Computed values

Al3RhY3Ge2 [P-62m, #189] / GGA-PBEsol / cell volume per atom: 19 Å3/atom
GaZn2Ti3(100) surface [Cmmm, #65], thickness t = 5.9 Å / r²SCAN / surface energy: 1.8 J/m2
ordered PtS0.5Se0.75Te0.75, freestanding sheet / rev-vdW-DF2 (remark: doubtful) / E_vac − E_CBM: 4.2 eV
CoRhSrSi2 [I-4m2, #119], neutral Rh_{Co} defect, supercell of 25 atoms / LDA / density of electronic states g(E) within roughly 0.4 eV on either side of the Fermi level: 0.438 states/eV per atom
In2Ga2As3Sb [Cm], (010) surface, 6.3 Å film / HSEsol / E_vac − E_CBM: 4.6 eV
NbO [Pm-3m, #221] / HSE / density of electronic states g(E) within roughly 0.4 eV on either side of the Fermi level: 0.258 states/eV per atom
CaNiRuGe2 [I-4m2] / MACE-MPA-0 (machine-learned potential) / shear modulus (VRH average): 42.31 GPa / polycrystalline Young's modulus (Hill): 109.7 GPa / elastic stiffness c11: 141.3 GPa / elastic stiffness c12: 50.93 GPa / elastic stiffness c13: 73.58 GPa / elastic stiffness c33: 133.1 GPa
NaBrF2 [P63/mmc, #194], Te_{Br} defect, 1/8 substitution / Hartree-Fock (remark: doubtful: the cell's symmetry or starting geometry may have kept it from a lower structure) / cell spin magnetic moment: 1 Bohr magnetons